According to r²SCAN+U, the (101) surface of NiV2Te2O10 in P-1 (ending in half a plane of Te over O) has a vertical relaxation of surface tellurium (negative towards the centre of the slab) of -0.03 Å.

At the r2SCAN level, the (0001) face of barium orthoborate in R-3c, No. 167 (outermost layer BO₃, subsurface 3 Ba) shows a vertical relaxation of surface oxygen (negative towards the centre of the slab) of -0.25 Å and a vertical relaxation of surface boron (negative towards the centre of the slab) of -0.25 Å.

According to r2SCAN, the (010) face of U₂W₃Si₄ in P2₁/c, No. 14 (outermost layer UW, subsurface Si) has a vertical relaxation of surface tungsten (negative towards the centre of the slab) of -0.36 Å and a vertical relaxation of surface uranium (negative towards the centre of the slab) of 0.16 Å.

At the r2SCAN level, the (101) face of TbZn₃ in Pnma, No. 62 (outermost layer TbZn, subsurface Zn) shows a vertical relaxation of surface terbium (negative towards the centre of the slab) of -0.20 Å and a vertical relaxation of surface zinc (negative towards the centre of the slab) of 0.02 Å.

According to r2SCAN, the (10-12) face of BaSr₂O₃ in P-3m1, No. 164 (outermost layer BaSr₂O₃, subsurface BaSr₂O₃) has a vertical relaxation of surface oxygen (negative towards the centre of the slab) of -0.11 Å, a vertical relaxation of surface strontium (negative towards the centre of the slab) of -0.10 Å and a vertical relaxation of surface barium (negative towards the centre of the slab) of 0.13 Å.

According to r2SCAN, the (010) face of Zn₃BeO₄ in Pmn2₁, No. 31 (outermost layer Zn₂O₂, subsurface BeO) has a vertical relaxation of surface oxygen (negative towards the centre of the slab) of -0.02 Å and a vertical relaxation of surface zinc (negative towards the centre of the slab) of -0.30 Å.

According to r2SCAN, the (10-12) face of C14 MgIr₂ (outermost layer Mg, subsurface 2 Ir, Mg and Ir) has a vertical relaxation of surface magnesium (negative towards the centre of the slab) of -0.32 Å.

At the r2SCAN level, the (211) face of clathrate-I silicon (outermost layer a half layer of Si, subsurface a half layer of Si, a half layer of Si and Si) shows a vertical relaxation of surface silicon (negative towards the centre of the slab) of 0.39 Å.

According to r²SCAN+rVV10, the (10-10) face of CH₃O₃PPb in R-3, No. 148 (outermost layer H (out of H₂O), subsurface H, HC (out of H₃CPO), H, H, CO, O (out of HO), H₂P (out of H₂CP), Pb, O, HO (out of H₂O) and CO) has a vertical relaxation of surface hydrogen (negative towards the centre of the slab) of -0.19 Å.

At the r2SCAN level, the (10-10) face of LaAu₂ in P6/mmm, No. 191 (outermost layer Au, subsurface La) shows a vertical relaxation of surface gold (negative towards the centre of the slab) of -0.03 Å.

According to r2SCAN, the (101) surface of Y3RuPd2 in P4/mmm (ending in YPd over YRu) has a vertical relaxation of surface palladium (negative towards the centre of the slab) of -0.22 Å and a vertical relaxation of surface yttrium (negative towards the centre of the slab) of -0.12 Å.

According to r2SCAN, the (101) surface of CuSnIrS4 in Imma (ending in half a plane of Sn over Cu) has a vertical relaxation of surface tin (negative towards the centre of the slab) of 0.19 Å.

At the r²SCAN+U level, the (10-1) face of La₂TiVO₆ in P2₁/c, No. 14 (outermost layer O, subsurface O and O) shows a vertical relaxation of surface oxygen (negative towards the centre of the slab) of -0.27 Å.

At the r²SCAN+rVV10 level, the (0001) face of 1T-zirconium ditelluride (outermost layer Te, subsurface Zr) shows a vertical relaxation of surface tellurium (negative towards the centre of the slab) of 0.02 Å.

According to r2SCAN, the (11-20) face of MgHgO₂ in R-3m, No. 166 (outermost layer MgHgO₂, subsurface MgHgO₂) has a vertical relaxation of surface magnesium (negative towards the centre of the slab) of -0.29 Å, a vertical relaxation of surface mercury (negative towards the centre of the slab) of 0.12 Å and a vertical relaxation of surface oxygen (negative towards the centre of the slab) of 0.01 Å.

At the r2SCAN level, the (001) face of Rh₃Ga₅ in P-1, No. 2 (outermost layer Ga, subsurface Rh) shows a vertical relaxation of surface gallium (negative towards the centre of the slab) of -0.03 Å.